Calculated properties

RPBE predicts that Co at the Mo(110)/β-Si3N4(0001) coincidence interface (one solute atom per 1.05 nm², with Si3N4 strained 3.6% and 1.5% to fit a 15:2 surface-cell match at 19.5° rotation) (remark: the same calculation in r2SCAN missed its lab check; an idealized interface, with no sites tried inside the Si3N4) has a Rice-Wang embrittlement energy per solute atom, signed negative for embrittlers and positive for cohesion enhancers, solute ending up on the Mo fracture surface of 0.79 eV. DFT-PBEsol gives Pd at the Σ3 (111)[1-10] symmetric tilt grain boundary in fcc Cu (one solute atom per 0.66 nm²) (remark: only its sign in r2SCAN was checked against measurements) an effect of solute on work of separation, per solute atom, Rice-Wang (positive = cohesion-enhancing, negative = embrittling), ground-state solute site on either fracture surface of -0.16 eV. DFT-PBEsol gives substitutional Ti on the Ni sublattice at the Σ9 (221)/[1-10] STGB in CsCl-type NiAl (solute coverage of one atom per 0.74 nm²) (remark: not checked against measurements; the cut leaves faces that lie above the crystal's plain ones) a Rice-Wang embrittlement energy per solute atom, signed negative for embrittlers and positive for cohesion enhancers, solute not redistributed after cleavage of -0.22 eV. DFT (r2SCAN) predicts that Mn at the Σ9 (114)[1-10] symmetric tilt grain boundary in fcc Ir (one solute atom per 1.25 nm²) (remark: only its sign was checked against measurements; the parted cell's thin grains changed as it relaxed) has a Rice-Wang embrittlement energy per solute atom, signed negative for embrittlers and positive for cohesion enhancers, solute not redistributed after cleavage of 0.13 eV and a W_sep(segregated) − W_sep(clean), as-cleaved solute position of 0.02 J/m^2. DFT (r2SCAN) predicts that S at the Cu(111)/3C-SiC(111) coincidence interface with Si-terminated SiC (one solute atom per 0.72 nm², with SiC strained -1.4% and -1.4% to fit a 13:9 surface-cell match at 13.9° rotation) (remark: this method missed its lab check; an idealized interface, with no sites tried inside the SiC; the conductor would break within itself first; includes a transfer of charge that parted faces wouldn't have) has a free-surface minus interface segregation energy per solute atom (Rice-Wang, negative = embrittling), with the solute on the SiC fracture surface of -2.19 eV and a ΔW_sep (solute on the SiC fracture surface) of -0.49 J/m^2. DFT-PBEsol gives Cl segregated to the coincidence interface between Ir(111) and TiN(001) (one solute atom per 1.02 nm², with TiN strained 3.6% and 0.3% to fit a 16:11 surface-cell match at 4.3° rotation) (remark: the same calculation in r2SCAN missed its lab check; an idealized interface, with no sites tried inside the TiN) a free-surface minus interface segregation energy per solute atom (Rice-Wang, negative = embrittling), with the solute on the TiN fracture surface of -4.15 eV. DFT-PBEsol predicts that Si at the Σ19 (116)[1-10] symmetric tilt grain boundary in bcc Mo (one solute atom per 0.61 nm²) (remark: only its sign in r2SCAN was checked against measurements) has an effect of solute on work of separation, per solute atom, Rice-Wang (positive = cohesion-enhancing, negative = embrittling), ground-state solute site on either fracture surface of -0.04 eV. DFT (r2SCAN) gives O at the Σ5 (001) twist GB in fcc Rh (solute coverage of one atom per 0.72 nm²) (remark: only its sign was checked against measurements) a Rice-Wang embrittlement energy per solute atom, signed negative for embrittlers and positive for cohesion enhancers, solute not redistributed after cleavage of -1.82 eV and a W_sep(segregated) − W_sep(clean), as-cleaved solute position of -0.40 J/m^2. DFT (r2SCAN) predicts that Cl at the (10-11)[1-210] symmetric tilt grain boundary in hcp Ru (one solute atom per 0.66 nm²) (remark: only its sign was checked against measurements) has a Rice-Wang embrittlement energy per solute atom, signed negative for embrittlers and positive for cohesion enhancers, solute not redistributed after cleavage of -4.74 eV and a W_sep(segregated) − W_sep(clean), as-cleaved solute position of -1.16 J/m^2. DFT (r2SCAN) predicts that W substituting for Ir at the Σ5 (310)[001] symmetric tilt grain boundary in IrAl with the CsCl structure (solute coverage of one atom per 0.85 nm²) (remark: not checked against measurements) has an effect of solute on work of separation, per solute atom, Rice-Wang (positive = cohesion-enhancing, negative = embrittling), ground-state solute site on either fracture surface of 0.60 eV, a change in ideal work of separation per area, solute in its most stable free-surface site on either side of 0.11 J/m^2 and a fracture-surface segregation energy, lowest over the sites of both surfaces, relative to substitutional solute in bulk IrAl (negative = attractive) of 0.06 eV. r²SCAN+rVV10 predicts that Cl at the coincidence interface of Rh(111) with two sheets of graphene (one solute atom per 0.81 nm², matched at 13:16 surface cells, rotated by 13.9°, graphene strained by -1.6% and -1.6%) (remark: the same calculation in r2SCAN missed its lab check; an idealized interface, with no sites tried inside the graphene; the host has moments that may be an artifact) has a Rice-Wang embrittlement energy per solute atom, signed negative for embrittlers and positive for cohesion enhancers, solute ending up on the Rh fracture surface of -2.12 eV and a change in ideal work of separation per area, solute remaining on the Rh surface of -0.42 J/m^2. RPBE gives Si-site Al at the (101) twin boundary in NiSi (MnP structure type) (solute coverage of one atom per 1.01 nm²) (remark: not checked against measurements; the fracture surfaces are metastable) an effect of solute on work of separation, per solute atom, Rice-Wang (positive = cohesion-enhancing, negative = embrittling), ground-state solute site on either fracture surface of 0.08 eV. DFT (r2SCAN) predicts that Si substituting for Ru at the Σ5 (310)[001] symmetric tilt grain boundary in RuAl with the CsCl structure (solute coverage of one atom per 0.84 nm²) (remark: not checked against measurements) has an effect of solute on work of separation, per solute atom, Rice-Wang (positive = cohesion-enhancing, negative = embrittling), ground-state solute site on either fracture surface of -1.49 eV, a change in ideal work of separation per area, solute in its most stable free-surface site on either side of -0.28 J/m^2 and a fracture-surface segregation energy, lowest over the sites of both surfaces, relative to substitutional solute in bulk RuAl (negative = attractive) of -3.15 eV. DFT (r2SCAN) predicts that S substituting for Al at the coincidence interface of Al3Sc(111) with Ti(0001) (one solute atom per 0.87 nm², matched at 1:4 surface cells, rotated by 0°, Ti strained by -1.6% and -1.6%) (remark: this method missed its lab check; an idealized interface, with no sites tried inside the Ti; the conductor would break within itself first) has a Rice-Wang embrittlement energy per solute atom, signed negative for embrittlers and positive for cohesion enhancers, solute ending up on the Ti fracture surface of -1.65 eV and a change in ideal work of separation per area, solute remaining on the Ti surface of -0.30 J/m^2. DFT-PBEsol predicts that S substituting for Ti at the metastable form of the coincidence interface of C54 TiSi2(001) with N-terminated TiN(111) (interfacial area of 1.38 nm² per solute, 7:19 surface-cell matching, rotated 4.2°, strains of -3.1% and -3.6% applied to TiN, a the shortest and c the longest lattice axis) (remark: the same calculation in r2SCAN missed its lab check; an idealized interface, with no sites tried inside the TiN; the clean interface may be only metastable; the fracture surfaces are metastable; the conductor would break within itself first) has a free-surface minus interface segregation energy per solute atom (Rice-Wang, negative = embrittling), with the solute on the TiSi2 fracture surface of -5.24 eV. RPBE gives interstitial C at the coincidence interface of Al-terminated θ-CuAl2(001) with Ti(0001) (1 solute per 1.08 nm², 3:15 surface unit cell match, twist angle 15°, Ti strain 0.1% and -3.6%) (remark: the same calculation in r2SCAN missed its lab check; an idealized interface, with no sites tried inside the Ti; the partner has distorted; the interface was relaxed in a higher electronic state; the conductor would break within itself first) a free-surface minus interface segregation energy per solute atom (Rice-Wang, negative = embrittling), with the solute on the CuAl2 fracture surface of 2.22 eV.